Computed values

## orthorhombic nickel germanide (100) surface, 5.3 Å thin film
DFT (PBEsol) results
N(E) within ~0.2 eV of EF: 0.523 states/eV per atom

## ordered W0.5Mo0.5Si2, (010) slab, ~8 Å thick ({001} of the parent tetragonal lattice), outermost Si replaced by Al
revPBE+SOC results
remark: doubtful
N(E) within ~0.2 eV of EF: 0.753 states/eV per atom

## zinc-blende tantalum carbide (110) surface, 8.5 Å thin film
DFT (r2SCAN) results
N(E) within ~0.2 eV of EF: 0.247 states/eV per atom

## Ni3Fe, (111) slab, thickness t ≈ 8 Å
revPBE results
N(E) within ~0.2 eV of EF: 0.784 states/eV per atom
maximum spin magnetic moment on a single atom: 3.005 μ_B

## orthorhombic MnTiS2Br2 (Pmm2), ultrathin sheet, 1L
rev-vdW-DF2 results
N(E) within ~0.2 eV of EF: 0.545 states/eV per atom
spin polarisation of the electronic states near the Fermi level: 33.65 %
maximum spin magnetic moment on a single atom: 3.862 μ_B

## molybdenum (Mo), (110) surface, 13.2 Å thin film
revPBE results
N(E) within ~0.2 eV of EF: 0.821 states/eV per atom

## monoclinic VHfS4 (P2/m)
PBE+D3(BJ) results
N(E) within ~0.2 eV of EF: 0.460 states/eV per atom
spin polarisation of the electronic states near the Fermi level: 87.12 %
maximum spin magnetic moment on a single atom: 1.020 μ_B

## rhombohedral Ge2C3 (R3m), ultrathin sheet, 1L
rev-vdW-DF2 results
N(E) within ~0.2 eV of EF: 0.124 states/eV per atom

## NiTi martensite (010) surface, 11.9 Å thin film
DFT (PBE) results
N(E) within ~0.2 eV of EF: 0.947 states/eV per atom

## tetragonal MgCuAs (001) surface (P4/nmm), 12.5 Å thin film
rev-vdW-DF2 results
N(E) within ~0.2 eV of EF: 0.087 states/eV per atom

## L12 TaCo3 (111) surface (Pm-3m), 6.2 Å thin film
DFT (PBEsol) results
N(E) within ~0.2 eV of EF: 1.749 states/eV per atom

## tetragonal LaCo2Ge2 (100) surface (I4/mmm), 4.0 Å thin film
DFT (PBEsol) results
remark: doubtful
N(E) within ~0.2 eV of EF: 0.991 states/eV per atom

## C54 titanium disilicide (010) surface, 4.1 Å thin film
DFT (LDA) results
N(E) within ~0.2 eV of EF: 0.778 states/eV per atom

## cubic manganese ditelluride (MnTe2) (Pa-3), (001) surface, 6.3 Å thin film
DFT (PBEsol) results
remark: doubtful
N(E) within ~0.2 eV of EF: 0.430 states/eV per atom
spin polarisation of the electronic states near the Fermi level: -53.29 %

## orthorhombic ZrMoP2 (Imm2)
DFT (PBEsol) results
N(E) within ~0.2 eV of EF: 0.283 states/eV per atom
average Fermi velocity: 2.679 10⁵ m/s

## sodium thallide (NaTl), (001) slab, ~8 Å thick, outermost Na replaced by Ag
revPBE+D3(BJ) results
N(E) within ~0.2 eV of EF: 0.683 states/eV per atom

## ZrPtSi2 (Pmn21), (100) surface, 8.1 Å film
DFT (PBEsol) results
N(E) within ~0.2 eV of EF: 0.381 states/eV per atom

## monoclinic Ag2Ni3Sn2 (C2/m)
DFT (PBE) results
N(E) within ~0.2 eV of EF: 0.615 states/eV per atom

## monoclinic IrCu5 (100) surface (C2/m), 18.8 Å thin film
DFT (PBE) results
N(E) within ~0.2 eV of EF: 0.546 states/eV per atom

## hcp palladium (0001) surface (P6_3/mmc), 9.3 Å thin film
DFT (PBE) results
N(E) within ~0.2 eV of EF: 2.374 states/eV per atom

## hexagonal indium (In) (P6_3/mmc), (10-10) surface, 8.6 Å thin film
PBE+rVV10L results
N(E) within ~0.2 eV of EF: 0.512 states/eV per atom

## orthorhombic ordered ZrSi0.5Ge0.5 (100) surface (Pmn2_1), 11.5 Å thin film
DFT (PBE) results
N(E) within ~0.2 eV of EF: 0.447 states/eV per atom

## tetragonal Fe2CoNi (110) surface (P4/mmm), 5.1 Å thin film
DFT (LDA) results
N(E) within ~0.2 eV of EF: 1.414 states/eV per atom
spin polarisation of the electronic states near the Fermi level: -21.64 %
maximum spin magnetic moment on a single atom: 2.614 μ_B

## RuIrSi2, (110) slab, ~15 Å thick, outermost Ru replaced by Pd
DFT (PBEsol) results
N(E) within ~0.2 eV of EF: 0.556 states/eV per atom

## tetragonal rutile vanadium dioxide (100) surface, 9.2 Å thin film
DFT (PBE) results
N(E) within ~0.2 eV of EF: 0.402 states/eV per atom
spin polarisation of the electronic states near the Fermi level: 97.72 %
maximum spin magnetic moment on a single atom: 1.074 μ_B

## full-Heusler MnCo2Ge (110) surface, 4.0 Å thin film
DFT (PBEsol) results
N(E) within ~0.2 eV of EF: 1.069 states/eV per atom
spin polarisation of the electronic states near the Fermi level: 6.07 %
maximum spin magnetic moment on a single atom: 3.309 μ_B

## Si4CGe3 (Cm), (010) surface, 5.5 Å film
DFT (LDA) results
N(E) within ~0.2 eV of EF: 0.309 states/eV per atom

## trigonal Ba2TiNbS6 (10-10) surface (P-3m1), 5.8 Å thin film
DFT (PBEsol) results
N(E) within ~0.2 eV of EF: 0.102 states/eV per atom

## B1 hafnium nitride (001) surface, 13.5 Å thin film
BLYP results
N(E) within ~0.2 eV of EF: 0.271 states/eV per atom

## tetragonal RuNiAl3 (110) surface (I4mm), 4.3 Å thin film
DFT (PBEsol) results
N(E) within ~0.2 eV of EF: 0.557 states/eV per atom

## WC-type tantalum nitride (11-20) surface, 10.2 Å thin film
DFT (PBEsol) results
N(E) within ~0.2 eV of EF: 0.422 states/eV per atom

## Ir2Co3 (Immm), (001) surface, 12.9 Å film
BLYP results
N(E) within ~0.2 eV of EF: 1.479 states/eV per atom
spin polarisation of the electronic states near the Fermi level: -27.32 %
maximum spin magnetic moment on a single atom: 1.672 μ_B